Calculated properties

When a regular O atom (as a self-trapping site) near the interface of amorphous HfO2 on amorphous In3GaZn2O8 (6.2 Å deep in the a-HfO2 layer measured from interface 2, bonded to 2 Hf) is calculated with HSE06 (remark: one site in one model; this method missed its lab check), the +2/0 CTL referenced to the VBM of amorphous In3GaZn2O8 is 1.03 eV, the trap depth below the conduction band of amorphous In3GaZn2O8, +2/0 transition is 1.24 eV, the +2/0 CTL referenced to the VBM of amorphous HfO2 is 0.93 eV and the trap depth below the conduction band of amorphous HfO2, +2/0 transition is 4.63 eV.
We ran r²SCAN on H interstitial near the amorphous Al2O3/amorphous In3GaZn2O8 interface (depth of 2.3 Å in amorphous Al2O3 from interface 1, 1 O neighbor(s) in charge state +1, 1 Ga and 1 In neighbor(s) in charge state -1) (remark: one site in one model; one charge is only metastable; its depth differs with its charge; the same calculation in HSE06 missed its lab check) and found that its +1/-1 CTL referenced to the VBM of amorphous In3GaZn2O8 is 2.36 eV.